We ran PBE0-D3(BJ)/SMD//B3LYP-D4 with no outer waters on the aqueous conversion of [BiCl4(H2O)2]⁻ (octahedral, singlet) to [BiCl4]⁻ (seesaw, singlet) (balanced by liquid water) (remark: not checked against measurements) and found that its standard Gibbs free energy change at 25 °C is -9.3 kJ/mol.
When the aqueous conversion of [Zn(C6H5O7)(H2O)3]⁻ (octahedral, singlet, ligand bound by 1 alcohol OH and 2 carboxyl O, protonated at coordinated alcohol O) to [Zn(C6H5O7)(H2O)4]⁻ (octahedral, singlet, ligand bound by 1 alcohol OH and 1 carboxyl O, protonated at coordinated alcohol O) (balanced by liquid water; ligand, in any protonation state: citrate) is calculated with ωB97M-V/SMD//B3LYP-D4 with 12 explicit outer waters and a learned potential's vibrations (remark: not checked against measurements; unsure by about 10 kJ/mol), the standard Gibbs free energy change at 25 °C is 10.0 kJ/mol.
We ran ωB97M-V/SMD//B3LYP-D4 with no outer waters on the aqueous conversion of [Cu(CH4N2S)(H2O)3]⁺ (distorted tetrahedral, singlet, ligand bound by 1 S) to [Cu(CH4N2S)(H2O)]⁺ (linear, singlet, ligand bound by 1 S) (balanced by liquid water; ligand, in any protonation state: thiourea) (remark: not checked against measurements) and found that its standard Gibbs free energy change at 25 °C is -6.0 kJ/mol.
We ran r2SCAN-D4/SMD//B3LYP-D4 with no outer waters on the aqueous conversion of [Bi(SO4)(H2O)6]⁺ (capped trigonal prismatic, singlet, ligand bound by 1 sulfuryl O) to [Bi(SO4)(H2O)6]⁺ (square antiprismatic, singlet, ligand bound by 2 sulfuryl O) (ligand, in any protonation state: sulfate) (remark: not checked against measurements) and found that its standard Gibbs free energy change at 25 °C is 3.7 kJ/mol.